HSE06 without spin-orbit coupling, at 300 K gives layered perovskite Sr2Nb2O7 [Cmc21] (carriers: electrons) a density-of-states mass of the electrons in HSE06 without spin-orbit coupling of 1.32 mₑ.